Computed values

At the rev-vdW-DF2//r²SCAN+rVV10 level, TiCl4 adsorbed on AlN(10-10), with one OH on each top Al and one H on each top N (coverage 1.08 per nm², intact) (remark: not checked against measurements; the surface is metastable, as it has a lower form) shows an E_ads (negative for stable adsorption) of -1.38 eV.

At the rev-vdW-DF2//r²SCAN+rVV10 level, HCHO adsorbed at the fluorinated (-111) face of monoclinic HfO2, 18.3 F per square nanometre (not dissociated, surface concentration 0.76E14 cm-2) (remark: not checked against measurements; the surface is metastable, as it has a lower form; a bond of the surface opens) shows an E_ads (negative for stable adsorption) of -0.81 eV.

At the rev-vdW-DF2 level, SiMe3(OEt) adsorbed on TiN(111), with a full layer of O in the places of the next N, and H on one O in three (not dissociated, surface concentration 1.08E14 cm-2) (remark: not checked against measurements; an idealized termination) shows an E_ads (negative for stable adsorption) of -0.92 eV.

According to optB88-vdW//rev-vdW-DF2, SiH3N(CH3)2 adsorbed on CsCl-type RuSi(110) with Ru/Si termination (remark: the same calculation in rev-vdW-DF2 missed its lab check) has an adsorption energy (negative values indicate binding) of -1.94 eV and a formation energy w.r.t. CH4(g) + NH3(g) + SiH4(g) + H2(g) of -0.36 eV.

According to CCSD(T)-corrected RPA+rSE//r²SCAN+rVV10, AlMe2Cl adsorbed on β-Si3N4(0001) with 6.0 NH2 and 6.0 NH per nm² (not dissociated, surface concentration 0.67E14 cm-2) (remark: not checked against measurements; counts from the monomer, though the vapour can be largely dimers) has an E_ads (negative for stable adsorption) of -1.69 eV.

At the RPA+rSE@PBEsol//r²SCAN+rVV10 level, SiMe3(OMe) adsorbed on α-cristobalite SiO2(101) with 2.4 OSiMe3 and 2.4 OH per nm² (not dissociated, surface concentration 0.61E14 cm-2) (remark: not checked against measurements; distant slab atoms move, so it may depend on the cell's size; one of several forms of this termination) shows an E_ads (negative for stable adsorption) of -0.60 eV.

At the RPA+rSE@PBEsol//r²SCAN+rVV10 level, AlMe3 adsorbed on bare α-Al2O3(0001) (not dissociated, surface concentration 0.73E14 cm-2) (remark: not checked against measurements; counts from the monomer, though the vapour can be largely dimers; at best metastable, as a reacted form is lower in r2SCAN+rVV10) shows an E_ads (negative for stable adsorption) of -3.60 eV.

At the HSE06-D3//r²SCAN+rVV10 level, hexafluorobutadiene adsorbed on Si(100)-(2×1), with one NH2 and one H on each dimer, and every NH2 on the same side of the row (not dissociated, surface concentration 0.85E14 cm-2) (remark: not checked against measurements; at best metastable, as a reacted form is lower in r2SCAN+rVV10) shows an E_ads (negative for stable adsorption) of -0.39 eV.

At the r²SCAN+rVV10 level, NO on the 0.25 ML hcp-O (2×2) precovered Ru(0001) surface (not dissociated, surface concentration 0.99E14 cm-2) (remark: not checked against measurements) shows an E_ads (negative for stable adsorption) of -2.72 eV.

At the RPBE//rev-vdW-DF2 level, CH3CH2CH2CH3/NbSi2(10-12) (Si-terminated) (remark: the same calculation in rev-vdW-DF2 missed its lab check) shows an adsorption energy (negative values indicate binding) of 0.21 eV and a formation energy ΔE_f with respect to gaseous CH4 and H2 of 2.59 eV.

At the rev-vdW-DF2 level, AlH2Br on Al-terminated gamma-TiAl(110) (remark: this method missed its lab check; a bond is so stretched that an adsorbate may be little more than its pieces) shows an adsorption energy (negative values indicate binding) of -2.17 eV and a formation energy relative to Al(s), HBr(g) and H2(g) of -2.34 eV.

According to RPBE//rev-vdW-DF2, Al(CH2CHCH2)Cl2(ads) on CoAl(110) with Al/Co termination (remark: the same calculation in rev-vdW-DF2 missed its lab check; some starts fell apart, so it may be short-lived) has an adsorption energy (negative values indicate binding) of -1.50 eV and a formation energy ΔE_f with respect to solid aluminum and gaseous CH4, HCl and H2 of 0.15 eV.